[optB88-vdW//rev-vdW-DF2] adlayer of 1,5-cyclooctadiene on the Rh(100) surface, 1.16 nm² cell, cod: 1,5-cyclooctadiene (remark: not checked against measurements; lies above a mixture of thinner and denser layers in rev-vdW-DF2): ΔE_ads per adsorbate (mean, 2.6 nm^-2, negative = exothermic) = -1.91 eV
[RPBE//rev-vdW-DF2] iridium (100) surface with adsorbed CH₃, slab cell with a surface area of 1.19 nm² (remark: at best metastable in rev-vdW-DF2; a forced packing, past saturation; lies above a mixture of thinner and denser layers in rev-vdW-DF2): ΔE_ads per adsorbate (mean, 12.6 nm^-2, negative = exothermic) = -0.68 eV